First-principles data

SrS2 (space group I4/mcm), neutral S vacancy, 24-atom cell, S-rich; DFT-LDA (remark: doubtful: it includes the strain energy of another functional's geometry); ΔEf 1.69 eV
VNbSe4 (space group P-6m2), neutral Nb vacancy, 24-atom cell, from the pure elements; DFT (PBE) (remark: doubtful: it includes the strain energy of another functional's geometry); ΔEf 4.00 eV